DFT results

Compound; Space group; Case; Method; Result
C14H4S12; No. 2; -2% biaxial strain in the (001) plane; r²SCAN; calculated energy band gap 1.17 eV
Nb5Ir; Cmmm; at 12 GPa; r²SCAN; average volume per atom 16.3 Å^3/atom
Ag4Ru5; No. 139; -; MACE-MPA-0 (machine-learned potential); average volume per atom 15.7 Å^3/atom
YFeGa; P4/nmm; -; HSE; calculated energy band gap 0.00 eV
Sc3TiPd4; I4/mmm; +2% biaxial strain in the (001) plane; DFT-LDA; density of states within about 0.2 eV of the Fermi energy 0.999 states/eV per atom
TiVO4; No. 109; +2% uniaxial strain along [100]; MACE-MPA-0 (machine-learned potential); average volume per atom 10.7 Å^3/atom
InGaAl2Sb4; No. 160; -; rSCAN; effective mass of electrons 0.05 mₑ
CsPo; No. 55; +2% biaxial strain in the (001) plane; GGA-PBEsol; effective mass of electrons 0.62 mₑ